Q: What does DFT (r2SCAN) give for NaMn2Si2Te6 (space group P-31c)?
A: The bulk modulus B0 is 39 GPa.

Task: estimate the hybrid DFT (HSE06) result for CaBiNiSbO6 (space group Pc).
Answer: magnetization M 0.0 μB per atom

Task: estimate the DFT (r2SCAN) result for CuAlHf2N4 (space group P3m1).
Answer: volume 12 Å^3/atom

Q: What does DFT (r2SCAN) give for Th2NS (space group R-3m)?
A: The volume is 20 Å^3/atom.